DFT results

Within r²SCAN, oxygen-site carbon in baddeleyite-type hafnia (3-fold Hf-coordinated O site, mean distance 2.08 Å, total magnetic moment 0 μB for q = +4 and 1 μB for q = +3, metastable configuration for q = +4) (remark: it has rearranged away from the named sites; such values missed their lab check) is found to have a relaxation energy (charge +4, from the geometry of charge +3) of 1.25 eV, a Huang Rhys factor (charge +4, from the geometry of charge +3) of 33, an effective phonon energy (charge +4, along the +4/+3 configuration coordinate) of 32 meV, a relaxation energy (charge +3, from the geometry of charge +4) of 1.26 eV, a Huang Rhys factor (charge +3, from the geometry of charge +4) of 34 and an effective phonon energy (charge +3, along the +4/+3 configuration coordinate) of 32 meV.